formula  symmetry  case  functional  remark  result
Ni3Zn3Ga  R-3m  -  PBEsol+DMFT  -  computed energy band gap 0.00 eV
MoNbO4  P-421m  -  PBEsol+DMFT  -  max. long-lived d moment (PM state) 0.566 μB; maximum equal-time d-shell moment 1.675 μB; effective mass enhancement 1.531
orthorhombic TiHf2NbC4  Pmm2, No. 25  on the lattice of TiTa2NbC4  HSE  -  DOS near EF (about ±0.2 eV) 0.160 states/eV per atom
orthorhombic Ag2AlF5  Immm, No. 71  -  GGA-PBEsol  without LO-TO splitting  highest optical phonon frequency at Γ 578 cm^-1
trigonal Mg2Cd3HgS6  P3m1, No. 156  -  LDA  -  effective mass of electrons 0.11 m0
monoclinic La4Te2Se2HF3  Cm, No. 8  -  GGA-PBEsol  -  atomic volume 21.7 Å³/atom
trigonal AcCuSO6  P312, No. 149  -  r2SCANh  -  maximum atom-resolved spin moment 0.951 μB
tetragonal SrCu2SiS4  I-42m, No. 121  +1.2% biaxial strain in the (001) plane  HISS  -  minimum optical phonon frequency ω_min at the Γ point (imaginary modes negative) 53.49 cm^-1
tetragonal TiCo2Ga  I4/mmm, No. 139  -  GGA-PBEsol  -  DOS near EF (about ±0.4 eV) 0.579 states/eV per atom; spin polarisation of the electronic states near the Fermi level 39.08 %; maximum atom-resolved spin moment 0.579 μB
AlIn3O6  R3  -  r²SCAN  -  static dielectric constant ε0 12.4
tetragonal Mn2Ge  I4/mmm, No. 139  -  HSE  doubtful  atomic volume 17.7 Å³/atom
TaNb2Cr2Mo  Cmmm  +1.2% biaxial strain in the (010) plane  TM  -  computed energy band gap 0.00 eV